Computed values

Compound & Symmetry & Functional & Result \\
\hline
Cs4Li2In2Pb7 & C2 & HSE06 hybrid DFT & calculated direct band gap 1.18 eV \\
ordered Ba₀.₅Ca₀.₅O & P6₃/mmc & HSEsol & calculated direct band gap 4.48 eV; volumetric mass density 5.31 g cm⁻³; energy relative to competing phases 67 meV/atom \\
Lu2SbSe3I3 & Cm & HSE06 hybrid DFT & calculated direct band gap 2.78 eV \\
Rb₂NaAu₃Bi₂ intermetallic & P2/m & r2SCAN+rVV10 & calculated direct band gap 0.77 eV \\